β-Si3N4(0001) with 6.0 NH2 and 6.0 NH per nm², reaction N-W(NtBu)2(NMe2)* + NH3 + NH3 → N-W(NtBu)2(NH2)* + HNMe2 + NH3 (co-reactant's ligand exchange; following N-H* + W(NtBu)2(NMe2)2 → N-W(NtBu)2(NMe2)* + HNMe2; the grafted W is bonded to one NH of the surface), 1.50 nm² cell / r²SCAN+rVV10 (remark: charges from the smooth valence density) / net Bader charge of the reacting W at the TS: 2.48 e